First-principles data

Within HISS, an N(Si)2(Ga) dangling-bond defect near the interfaces of Si3N4 with the polar faces of GaN (1.3 Å into the amorphous Si3N4 from interface 1, the Ga face, (0001), of GaN against Si3N4, total charge 0, reaction: N-H + H′2 → N-H′ + HH′) (remark: one path at one site in one model; an end point may not be fully relaxed; the path dips below its end; not checked against measurements) is found to have an energy of reaction (final minus initial state) of 0.00 eV.

Within r²SCAN, a Si dangling bond (backed by two N and one O) near the interface of Si4O5N2 on Si(001) (1.9 Å into the amorphous Si4O5N2 from interface 1, total charge 0, reaction: Si-H + NH3 → Si-NH2 + H2) (remark: one path at one site in one model; an end point may not be fully relaxed; the path dips below its start; not checked against measurements) is found to have an energy of reaction (final minus initial state) of -0.13 eV.

an O vacancy near the interface of m-HfO2(001) on a-SiO2 (5.9 Å into the monoclinic HfO2 from interface 1, total charge 0, reaction: among the atoms of the O vacancy + H2, a step that breaks Hf-H, Hf-H and Hf-H and forms Hf-H and Hf-H) was studied in r2SCAN+rVV10 (remark: one path at one site in one model; not checked against measurements), where its energy of reaction (final minus initial state) equals 0.12 eV.

A Si dangling bond (backed by three Si, a centre of the Pb family) near the interface of Si2N2O/Si(001) interface (0.8 Å into the Si from interface 1, total charge +1, reaction: among the atoms of Si-H + H in a bond of the channel, a step that breaks Si-H and forms Si-Si and H-H) was studied in HSE (remark: one path at one site in one model; the H2 is bound to the site; this method missed its lab check), where its energy of reaction (final minus initial state) equals 0.57 eV.

Within HSE, a threefold-coordinated Si atom with one dangling bond and three Si neighbours, near the interface between HfO2 and Si(001) (0.6 Å into the Si from interface 1, the upper (001) face of Si against HfO2, total charge 0, reaction: Si• + H2O → Si-OH + H) (remark: one path at one site in one model; the released atom ends up bonded, not free; an end point may not be fully relaxed; not checked against measurements) is found to have an energy of reaction (final minus initial state) of 0.35 eV.

a near-interface Al dangling bond with three N back bonds for Si3N4 on polar-oriented Al0.25Ga0.75N (0.7 Å into the Al0.25Ga0.75N from interface 1, the metal face, (0001), of Al0.25Ga0.75N against Si3N4, total charge 0, reaction: among the atoms of Al-H + HF, a step that breaks Al-H and N-H and forms H-H) was studied in RPBE (remark: one path at one site in one model; not checked against measurements), where its energy of reaction (final minus initial state) equals -0.18 eV.

a N3≡Ga• dangling bond near the SiO2/GaN(1-100) interface (0.7 Å into the GaN from interface 2, total charge 0, reaction: Ga• + H2 → Ga-H + H) was studied in RPBE (remark: one path at one site in one model; the end was held apart, and is no minimum; not checked against measurements), where its energy of reaction (final minus initial state) equals 1.47 eV.

a regular Si-Si bond near the interface of SiO2 on relaxed Si0.25Ge0.75(001) (0.7 Å into the Si0.25Ge0.75 from interface 2, total charge 0, reaction: Si-Si + H2 → Si-H + H-Si) was studied in r²SCAN (remark: one path at one site in one model; not checked against measurements), where its energy of reaction (final minus initial state) equals -0.39 eV.

a regular silicon-silicon bond close to the Si(001)/nitrided SiO2 interface (1.2 Å into the Si from interface 1, total charge 0, reaction: Si-Si + HCl → Si-Cl + H-Si) was studied in RPBE (remark: one path at one site in one model; not checked against measurements), where its energy of reaction (final minus initial state) equals 0.47 eV.

Within r2SCAN+rVV10, a Ge dangling bond (backed by two Ge and one O) near the interface of GeO2 on Ge(001) (0.9 Å into the Ge from interface 1, total charge 0, reaction: Ge-H + H′2 → Ge-H′ + HH′) (remark: one path at one site in one model; an end point may not be fully relaxed; the path dips below its end; not checked against measurements) is found to have an energy of reaction (final minus initial state) of -0.19 eV.

a near-interface Si dangling bond with three C back-bonds at nitrided SiO2 on polar-face 4H-SiC (0.7 Å into the 4H-SiC from interface 1, the Si face, (0001), of 4H-SiC against nitrided SiO2, total charge 0, reaction: Si• + HF → Si-F + H) was studied in HISS (remark: one path at one site in one model; the reactants have a lower arrangement; the products have a lower arrangement; not checked against measurements), where its energy of reaction (final minus initial state) equals -0.08 eV.

Within HISS, missing O atom near the interface of amorphous SiO2 with amorphous InGaZnO4, atomistic model 2 (3.4 Å into the amorphous InGaZnO4 from interface 2, total charge +2, reaction: H in the O vacancy + H on a nearby anion → the vacancy + H2) (remark: one path at one site in one model; the end is hardly a minimum; the products have a lower arrangement; not checked against measurements) is found to have an energy of reaction (final minus initial state) of 1.82 eV.

an As dangling bond with two Ga and one Al back bonds near the interface between Al2O3 and As-terminated GaAs(001) (1.0 Å into the GaAs from interface 2, the lower As-terminated (001) face of GaAs against Al2O3, total charge +1, reaction: among the atoms of As-H + H in a bond of the channel, a step that breaks As-Al and As-H and forms As-H and Ga-As) was studied in r²SCAN (remark: one path at one site in one model; not checked against measurements), where its energy of reaction (final minus initial state) equals -0.99 eV.

a regular Si-O bond near the interface of orthorhombic Hf0.5Zr0.5O2(100) on amorphous SiO2 (0.6 Å into the amorphous SiO2 from interface 1, total charge 0, reaction: among the atoms of Si-O + HF, a step that breaks Hf-O, Hf-O, Si-O, Si-F and O-H and forms Hf-O, Hf-O, Si-F, Si-O and O-H) was studied in r2SCAN+rVV10 (remark: one path at one site in one model; may include a change elsewhere in the stack; not checked against measurements), where its energy of reaction (final minus initial state) equals 1.97 eV.

Within r²SCAN, intact Hf–O bond near the amorphous HfO2/amorphous In2O3 interface (2.0 Å into the amorphous HfO2 from interface 1, total charge 0, reaction: among the atoms of Hf-O + HF, a step that breaks O-H and forms O-H) (remark: one path at one site in one model; not checked against measurements) is found to have an energy of reaction (final minus initial state) of 0.51 eV.

Within HSE, O vacancy in the vicinity of the a-InGaZnO4/a-HfO2 interface (2.0 Å into the amorphous InGaZnO4 from interface 2, total charge +2, reaction: H in the O vacancy + H on a nearby anion → the vacancy + H2) (remark: one path at one site in one model; an end point may not be fully relaxed; may include a change elsewhere in the stack; the path dips below its start; not checked against measurements) is found to have an energy of reaction (final minus initial state) of 0.40 eV.